At the r²SCAN level, LaSc3Al8 (R3m) shows a distance between nearest aluminum atoms of 2.67 Å, a minimum scandium–aluminum bond distance d_min of 3.12 Å and a minimum lanthanum–aluminum bond distance d_min of 3.19 Å.
At the r²SCAN level, Cu2NiTaO6 (P1) shows a mean Ni spin magnetic moment including the spin polarization it induces of 1.88 μ_B.
According to HSE, Fr2NaRuF6 (Fm-3m) has a maximum absolute site-projected moment within Ru spheres of 0.66 μ_B.
At the r²SCAN level, Ag5In2Sn (I4/mmm) shows a ħω_p of 7.03 eV, a root-mean-square Fermi velocity of 11.2 ×10⁵ m/s, a resistivity–mean free path product (ρλ) of 11.7 ×10⁻¹⁶ Ω m², a min. plasma freq. of 6.51 eV, a largest intraband plasma frequency of 7.28 eV and a product of resistivity and electron mean free path along the most favourable axis of 11.1 ×10⁻¹⁶ Ω m².
According to r²SCAN, CoRuP4 (P2/m) has a bandwidth of hyperbolic dispersion of 0.17 eV and a mean interband ε″ (800–2500 nm) of 3.4.
At the r²SCAN level, LaNiSb (P63/mmc) shows an average Bader volume of La of 22.8 Å³, an average Bader volume of Ni of 18.5 Å³ and an average Bader volume of Sb of 30.2 Å³.
At the r2SCAN+rVV10 level, CH4O2N2 (P212121) shows a shear modulus of 11.5 GPa, a Young's modulus of 30.8 GPa, a Poisson's ratio σ of 0.34, a ρ_calc of 1.77 g/cm3, a bulk modulus −V(∂P/∂V) of 31.2 GPa and an elastic anisotropy (universal index) of 3.1.
At the r2SCAN+rVV10 shifted to the HSE06 gap level, K2TlScCl6 (R3) shows a photon energy at which the direct absorption coefficient reaches 1 μm⁻¹ of 4.72 eV, a computed excess of the optical onset over the energy gap of 0.08 eV, a photon energy at which the direct absorption coefficient reaches 10 μm⁻¹ of 4.79 eV, a linear absorption coefficient (direct transitions, 589 nm) of 0.00 per μm and an ideal PCE at 0.5 μm absorber thickness (direct transitions only) of 0.0 %.